| Formula | Space group | Method | Remark | Result |
|---|---|---|---|---|
| WNbS₂Se₂ | R3m | SCAN+rVV10 | - | formation energy -0.87 eV per atom |
| HfTaW₂Si₂ | Fmm2 | DFT-HSE06 | without LO-TO splitting | top zone-centre optical mode 462 1/cm |
| W2PtRu | Amm2 | DFT-HSE06 | - | D(E) averaged from about 0.2 eV below to about 0.2 eV above E_F 0.636 states/eV per atom |
| Ga3BP4 | R3m | DFT-PBEsol | - | formation energy -0.24 eV per atom |